First-principles data

compound; symmetry; system; theory; remark; result
ordered Hf0.5Zr0.5O2; Pc; Sc_Hf-H_i associate, alloy with ordered site occupancies, energetically preferred defect structure taken separately for each charge; DFT-HSE06; not checked against measurements; "relaxation volume (charge -2, Fermi level at the valence band top) 4.0 Å³; relaxation volume (charge -2, Fermi level at the conduction band bottom) 0.5 Å³; slope of the formation energy with tensile biaxial strain in the (001) plane (charge -2, Fermi level at the valence band top) -17 meV/%; slope of the formation energy with tensile strain under uniaxial stress along [100] (charge -2, Fermi level at the valence band top) 62 meV/%"
HfO2; Pca21; Sc on Hf's site next to Sr on Hf's site, in its lowest form at each charge; DFT-r2SCAN; "the pair may not be bound; not checked against measurements"; "relaxation volume (charge -3, Fermi level at the valence band top) 16.8 Å³; relaxation volume (charge -3, Fermi level at the conduction band bottom) 11.5 Å³; slope of the formation energy with tensile biaxial strain in the (001) plane (charge -3, Fermi level at the valence band top) -292 meV/%; slope of the formation energy with tensile strain under uniaxial stress along [100] (charge -3, Fermi level at the valence band top) -25 meV/%"
cubic AlLi; Fd-3m; rearranged defect that replaces one Al with C; DFT-r2SCAN; may depend on the cell's size; "relaxation volume (256-site supercell) 5.9 Å³; distance from the defect atom to the nearest Al atom 1.93 Å"
4H-CSi; -; Ga_Si-H_i associate, most stable geometry for each charge state; DFT-r2SCAN; not checked against measurements; "relaxation volume (charge 0) 7.6 Å³; slope of the formation energy with tensile biaxial strain in the (001) plane (charge 0) -188 meV/%; slope of the formation energy with tensile strain under uniaxial stress along [100] (charge 0, minimum over orientations) -110 meV/%; slope of the formation energy with tensile strain under uniaxial stress along [100] (charge 0, maximum over orientations) -51 meV/%"
c-Si; -; Ga_Si-V_Si associate, most stable geometry for each charge state; DFT-HSE06; -; "relaxation volume (charge 0) -8.2 Å³; slope of the formation energy with tensile biaxial strain in the (001) plane (charge 0, minimum over orientations) 24 meV/%; slope of the formation energy with tensile biaxial strain in the (001) plane (charge 0, maximum over orientations) 140 meV/%; slope of the formation energy with tensile strain under uniaxial stress along [110] (charge 0, minimum over orientations) -13 meV/%; slope of the formation energy with tensile strain under uniaxial stress along [110] (charge 0, maximum over orientations) 121 meV/%"
hexagonal GaN; -; Li_Ga-Si_Ga associate, most stable geometry for each charge state; DFT-r2SCAN; not checked against measurements; "relaxation volume (charge -1, Fermi level at the valence band top) -4.7 Å³; relaxation volume (charge -1, Fermi level at the conduction band bottom) -10.5 Å³; slope of the formation energy with tensile biaxial strain in the (001) plane (charge -1, Fermi level at the valence band top) 117 meV/%; slope of the formation energy with tensile strain under uniaxial stress along [100] (charge -1, Fermi level at the valence band top, minimum over orientations) 39 meV/%; slope of the formation energy with tensile strain under uniaxial stress along [100] (charge -1, Fermi level at the valence band top, maximum over orientations) 40 meV/%"
alpha-quartz O2Si; -; C_Si-Li_i associate, most stable geometry for each charge state; DD-r2SCAN; not checked against measurements; "relaxation volume (charge +1, Fermi level at the valence band top) -28.7 Å³; relaxation volume (charge +1, Fermi level at the conduction band bottom) -8.1 Å³; slope of the formation energy with tensile biaxial strain in the (001) plane (charge +1, Fermi level at the valence band top) 108 meV/%; slope of the formation energy with tensile strain under uniaxial stress along [100] (charge +1, Fermi level at the valence band top, minimum over orientations) 20 meV/%; slope of the formation energy with tensile strain under uniaxial stress along [100] (charge +1, Fermi level at the valence band top, maximum over orientations) 60 meV/%"
zinc-blende GaP; -; As_Ga center, most stable geometry for each charge state; DFT-HSE06; not checked against measurements; "relaxation volume (charge +1, Fermi level at the valence band top) 6.1 Å³; relaxation volume (charge +1, Fermi level at the conduction band bottom) 2.9 Å³; slope of the formation energy with tensile biaxial strain in the (001) plane (charge +1, Fermi level at the valence band top) -38 meV/%; slope of the formation energy with tensile strain under uniaxial stress along [110] (charge +1, Fermi level at the valence band top) -19 meV/%"
rutile GeO2; P42/mnm; Ir_Ge center, most stable geometry for each charge state; DFT-HSE06; not checked against measurements; "relaxation volume (charge +1, Fermi level at the valence band top) 4.2 Å³; relaxation volume (charge +1, Fermi level at the conduction band bottom) 12.7 Å³"
cubic C; Fd-3m; B_C-Sn_C associate, most stable geometry for each charge state; DFT-HSE06; -; "relaxation volume (charge +1, Fermi level at the valence band top) 16.4 Å³; relaxation volume (charge +1, Fermi level at the conduction band bottom) 17.3 Å³; slope of the formation energy with tensile biaxial strain in the (001) plane (charge +1, Fermi level at the valence band top) -850 meV/%; slope of the formation energy with tensile strain under uniaxial stress along [110] (charge +1, Fermi level at the valence band top, minimum over orientations) -492 meV/%; slope of the formation energy with tensile strain under uniaxial stress along [110] (charge +1, Fermi level at the valence band top, maximum over orientations) -349 meV/%"
θ-Al2O3; C2/m; He_i center, most stable configuration on the diffusion path; DFT-r2SCAN; not checked against measurements; relaxation volume (charge 0) 4.4 Å³
zinc-blende InP; -; P_In-P_In associate, most stable geometry for each charge state; DFT-HSE06; -; "relaxation volume (charge +2, Fermi level at the valence band top) -27.6 Å³; relaxation volume (charge +2, Fermi level at the conduction band bottom) 0.8 Å³; slope of the formation energy with tensile biaxial strain in the (001) plane (charge +2, Fermi level at the valence band top, minimum over orientations) -4 meV/%; slope of the formation energy with tensile biaxial strain in the (001) plane (charge +2, Fermi level at the valence band top, maximum over orientations) 168 meV/%; slope of the formation energy with tensile strain under uniaxial stress along [110] (charge +2, Fermi level at the valence band top, minimum over orientations) -99 meV/%; slope of the formation energy with tensile strain under uniaxial stress along [110] (charge +2, Fermi level at the valence band top, maximum over orientations) 103 meV/%"
wurtzite AlN; -; Be_Al-Ca_Al associate, most stable geometry for each charge state; DFT-r2SCAN; "the pair may not be bound; not checked against measurements"; "relaxation volume (charge -2, Fermi level at the valence band top) 8.7 Å³; relaxation volume (charge -2, Fermi level at the conduction band bottom) -4.8 Å³; slope of the formation energy with tensile biaxial strain in the (001) plane (charge -2, Fermi level at the valence band top) -426 meV/%; slope of the formation energy with tensile strain under uniaxial stress along [100] (charge -2, Fermi level at the valence band top) -152 meV/%"
rutile O2Sn; P42/mnm; Ag_i center, most stable configuration on the diffusion path; DFT-r2SCAN; not checked against measurements; "relaxation volume (charge +2, Fermi level at the valence band top) 14.5 Å³; relaxation volume (charge +2, Fermi level at the conduction band bottom) 31.7 Å³"
m-O2Zr; -; Nb_Zr-O_i associate, most stable geometry for each charge state; DD-r2SCAN; not checked against measurements; "relaxation volume (charge -1, Fermi level at the valence band top) -2.6 Å³; relaxation volume (charge -1, Fermi level at the conduction band bottom) -2.9 Å³; slope of the formation energy with tensile biaxial strain in the (001) plane (charge -1, Fermi level at the valence band top) 117 meV/%; slope of the formation energy with tensile strain under uniaxial stress along [100] (charge -1, Fermi level at the valence band top) 52 meV/%"
zinc-blende AlAs; F-43m; Ga_Al-V_Al associate, most stable configuration on the diffusion path; DFT-HSE06; "a rival form or path lies close; not checked against measurements"; "relaxation volume (charge -3, Fermi level at the valence band top) -9.3 Å³; relaxation volume (charge -3, Fermi level at the conduction band bottom) 1.0 Å³"